Simulation summary

## Cu4Au3Ga in Immm
r2SCAN results
average volume per atom: 14.3 Å3/atom